Computed values

ZrO2: monoclinic ZrO2 with 2 Al and 1 O added, and 2 Zr removed, in charge state −1, structure 4ced53 by PBEsol → energy change from the start -1.02 eV
SiO2: α-quartz with 1 Ge and 3 O added, and 1 Si removed, structure 1e424e by PBEsol → energy change from the start -1.99 eV
In2O3: In2O3 with 4 O added, in charge state −2, structure e9414b by r²SCAN → energy change from the start -0.17 eV
HfO2: polar orthorhombic HfO2 with 1 O and 2 Ti added, and 2 Hf removed, in charge state −2, structure a0e79b by PBEsol → energy change from the start -0.23 eV
InP: InP with 2 C and 2 O added, and 1 In and 1 P removed, in charge state −2, structure 5bdcf9 by r²SCAN → energy change from the start -3.46 eV
Si: the Si(001) surface with 1 C and 2 H added, and 2 Si removed, structure 39d29a by PBEsol → energy change from the start 0.99 eV
Cu: the Cu(111) surface with 1 Cu, 2 O and 1 S added, structure eb3f36 by PBEsol → energy change from the start -1.13 eV
SiC: 4H-SiC with 2 O and 1 H added, structure 5e0fb2 by PBEsol → energy change from the start -1.28 eV
BN: monolayer hexagonal BN with 2 B removed, structure 9525e9 by PBEsol → energy change from the start -1.69 eV